r2SCAN meta-GGA gives Ni2Nb4S8TeSe3 [#1] (remark: doubtful: it includes the strain energy of another functional's geometry) an energy of mixing from NiNb2S4Se2 and NiNb2S4Te2 in the C2/m structure of -0.104 meV/atom.
r2SCAN meta-GGA gives the Zn(Hf)⁰ defect (next to 8 Zn) in Hf4IrZn3 [#47] (32-atom cell, from the pure elements) a defect formation energy of 0.55 eV.